Calculated properties

We ran GGA-PBEsol on gold on the cobalt site in Co1 Fe1 Hf1 Si2 (space group I-4m2, #119) (1 out of 5) and found that its substitution energy is 1.66 eV. We ran AM05 on Ag substituting for Ni (site 1 of 2) in PtNi2Cu3Al6 (space group P4mm) (1 in 8) (remark: doubtful: it includes the strain energy of another functional's geometry) and found that its substitution energy is 1.60 eV. When lithium on the copper site in Cu1 Fe2 Sc5 (space group Fmmm, #69) (1 out of 4) is calculated with r²SCAN, the substitution energy is 1.08 eV. We ran r2SCAN+D3(BJ) on Re substituting for Sn in LiNbO3-type ZnSnO3 (space group R3c) (1 in 8) and found that its substitution energy is 1.70 eV. When bromine on the fluorine site (site 1 of 3) in a sheet of F7 In3 Se1 (1 out of 21) is calculated with SevenNet-0 (machine-learned potential), the substitution energy is 1.90 eV. We ran HSE on sodium on the potassium site in Cl2 Fr1 K1 (space group R-3m, #166) (1 out of 7) (remark: doubtful: it includes the strain energy of another functional's geometry) and found that its substitution energy is 0.59 eV. When sodium on the platinum site in Al3 Pt2 (space group P-3m1, #164) (1 out of 18) is calculated with MACE-MPA-0 (machine-learned potential), the substitution energy is 4.15 eV. We ran GGA-PBEsol on Zn substituting for Cu in MgPd9Cu2 (space group P4/mmm) (1 in 8) and found that its substitution energy is -1.00 eV. We ran r²SCAN on Br substituting for Te in Hf5Te4 (space group I4/m) (1 in 12) and found that its substitution energy is 0.77 eV. When Ti substituting for Nb in NbVO5 (space group C2/m) (1 in 6) is calculated with HSE06+D3(BJ) (remark: doubtful: it includes the strain energy of another functional's geometry), the substitution energy is 1.60 eV. When carbon on the nitrogen site in ordered Sc$_{1.5}$Al$_{0.5}$N (space group P6$_{3}$/mmc, #194) (1 out of 16) is calculated with GGA-PBEsol, the substitution energy is 2.99 eV. We ran r²SCAN on chlorine on the sulfur site in S2 Sc4 Zn1 (space group P2$_{1}$/m, #11) (1 out of 8) and found that its substitution energy is 1.45 eV. When nickel on the cobalt site in L12 VCo$_{3}$ (1 out of 24) is calculated with r²SCAN, the substitution energy is -0.20 eV. We ran r²SCAN on tantalum on the niobium site (site 1 of 2) in Al1 C2 Nb4 Zn1 (space group P-6m2, #187) (1 out of 16) and found that its substitution energy is 0.01 eV. We ran GGA-PBEsol on Au substituting for Rh (next to 5 Pt and 7 Rh) in Rh7Pt5 (space group C2/m) (1 in 21) and found that its substitution energy is 0.69 eV. When platinum on the palladium site (site 1 of 3) in La2 Pd3 Si3 (space group Pmmn, #59) (1 out of 12) is calculated with BEEF-vdW (remark: doubtful: it includes the strain energy of another functional's geometry), the substitution energy is -0.37 eV.